First-principles data

Crystal & Symmetry & Case & Method & Remark & Directionally averaged hole effective mass (harmonic mean) [m₀] \\
\hline
MgZn₄Se₄Te & Imm2 & - & BLYP & doubtful & 0.316 \\
Ba₃ZnP₂O & P4/mmm & at 3 GPa & HLE17 & - & 0.484 \\
Mg₂HgZn₂S₅ & I4̄m2 & - & DFT-PBEsol & - & 0.529 \\
SrCrO₄ & Pnma & - & SG4 & doubtful & 2.371 \\